Calculated properties

* a-InGaZnO₄ cooled at a rate of 270 × 10¹² K/s, O atom (bonded to 1 In, 2 Ga and 1 Zn at 1.88 to 2.28 Å), defect-free, melt-quenched sample 6: r2SCAN with semicore states (remark: such values missed their lab check; a learned potential made the glass) ¹⁷O QCC (C_Q) 3.45 MHz